DFT results

When BiNbO4 (C2/c) is calculated with GGA-PBEsol, the direction-averaged hole mass mh (harmonic mean) is 0.690 m0, the isotropic shear modulus μ (Hill approximation) is 55.82 GPa, the polycrystalline Young's modulus (Hill) is 148.4 GPa, the Poisson's ratio (Hill) is 0.329 and the polycrystalline longitudinal sound velocity is 5.307 km/s. We ran LDA on AsKLi2 (R-3m, #166) and found that its direction-averaged hole mass mh (harmonic mean) is 0.304 m0. We ran r2SCAN+SOC on Be3Se5TeZn3 (P3m1, #156) and found that its direction-averaged hole mass mh (harmonic mean) is 0.360 m0. When Au2Ga2SSe3 (Pm, #6) is calculated with rVV10, the direction-averaged hole mass mh (harmonic mean) is 0.442 m0, the isotropic shear modulus μ (Hill approximation) is 16.05 GPa, the polycrystalline Young's modulus (Hill) is 40.34 GPa and the Poisson's ratio (Hill) is 0.257. When AsCa2MgSb (Cmc2_1, #36) is calculated with LDA, the direction-averaged hole mass mh (harmonic mean) is 0.895 m0. When Au2BGaS4 (I-4, #82) is calculated with PBEsol+D3(BJ), the direction-averaged hole mass mh (harmonic mean) is 0.658 m0. When Al2Cu2SSeTe2 (P1, #1) is calculated with r2SCAN+D3(BJ)-ATM, the direction-averaged hole mass mh (harmonic mean) is 0.393 m0 and the ΔE_mix vs. C2 Cu2Al2SeS3 and C2 Cu2Al2Te3Se is 19.32 meV atom⁻¹. When GeNa2Se4Zn (Pc, #7) is calculated with r²SCAN (remark: doubtful), the direction-averaged hole mass mh (harmonic mean) is 0.678 m0. When half-Heusler GePdTi is calculated with LDA, the direction-averaged hole mass mh (harmonic mean) is 0.841 m0. We ran GGA-PBEsol on MgHg2Cd2S5 (Imm2) and found that its direction-averaged hole mass mh (harmonic mean) is 0.255 m0, its isotropic shear modulus μ (Hill approximation) is 16.90 GPa, its polycrystalline Young's modulus (Hill) is 46.34 GPa, its Poisson's ratio (Hill) is 0.371 and its polycrystalline longitudinal sound velocity is 3.876 km/s. We ran GGA-PBEsol on C2SiZr (P6_3mc, #186) and found that its direction-averaged hole mass mh (harmonic mean) is 0.203 m0, its isotropic shear modulus μ (Hill approximation) is 44.94 GPa, its polycrystalline Young's modulus (Hill) is 123.7 GPa, its C11 is 276.8 GPa and its C12 is 93.79 GPa. When SrCaNI (R-3m) is calculated with WC (remark: doubtful), the direction-averaged hole mass mh (harmonic mean) is 3.165 m0.